Calculated properties

formula	space group	system	functional	result
Ba3InLaS6	No. 167	absolute temperature 600 K	r2SCAN+rVV10	lattice thermal conductivity (kL) 1.0 W/(m·K); isotopically pure κph 1.0 W/(m·K); phonon thermal conductivity κph in grains of size 100 nm 0.87 W/(m·K); lattice thermal diffusivity 0.70 mm²/s; constant-volume heat capacity 1.49 MJ/(m³ K); anharmonic phonon linewidth as a percentage of phonon frequency (weighted by heat capacity) 6.4
ordered Sr0.2Ca0.8S	No. 12	absolute temperature 600 K	r2SCAN	lattice thermal conductivity (kL) 4.3 W/(m·K); isotopically pure κph 4.3 W/(m·K); phonon thermal conductivity κph in grains of size 100 nm 3.2 W/(m·K); lattice thermal diffusivity 2.5 mm²/s; constant-volume heat capacity 1.69 MJ/(m³ K); anharmonic phonon linewidth as a percentage of phonon frequency (weighted by heat capacity) 2.2
LiCdBO3	P-1	at 300 K	r2SCAN	a-axis lattice thermal conductivity 6.0 W/(m·K); κph ∥ b 7.1 W/(m·K); LTC along the c-axis 5.3 W/(m·K)
Hf2S6Ti	No. 12	absolute temperature 300 K	r2SCAN+rVV10	lattice thermal conductivity (kL) 4.3 W/(m·K); isotopically pure κph 4.3 W/(m·K); phonon thermal conductivity κph in grains of size 100 nm 2.6 W/(m·K); lattice thermal diffusivity 2.4 mm²/s; constant-volume heat capacity 1.74 MJ/(m³ K); anharmonic phonon linewidth as a percentage of phonon frequency (weighted by heat capacity) 6.0
Ga4MgMnSe8	No. 5	absolute temperature 300 K	r2SCAN+rVV10	lattice thermal conductivity (kL) 5.9 W/(m·K); isotopically pure κph 6.1 W/(m·K); phonon thermal conductivity κph in grains of size 100 nm 3.1 W/(m·K); lattice thermal diffusivity 3.8 mm²/s; constant-volume heat capacity 1.56 MJ/(m³ K); anharmonic phonon linewidth as a percentage of phonon frequency (weighted by heat capacity) 0.82
FeIn2Se3Te	No. 1	absolute temperature 300 K	r2SCAN+rVV10	a-axis lattice thermal conductivity 2.9 W/(m·K); κph ∥ b 3.0 W/(m·K); LTC along the c-axis 3.8 W/(m·K)
CsBaVS4	Pnma	at 300 K	r2SCAN+rVV10	a-axis lattice thermal conductivity 0.48 W/(m·K); κph ∥ b 0.67 W/(m·K); LTC along the c-axis 0.55 W/(m·K)
Al2AsMnO8	No. 65	absolute temperature 600 K	r2SCAN+U	lattice thermal conductivity (kL) 14 W/(m·K); isotopically pure κph 14 W/(m·K); phonon thermal conductivity κph in grains of size 100 nm 9.5 W/(m·K); lattice thermal diffusivity 3.3 mm²/s; constant-volume heat capacity 4.10 MJ/(m³ K); anharmonic phonon linewidth as a percentage of phonon frequency (weighted by heat capacity) 2.0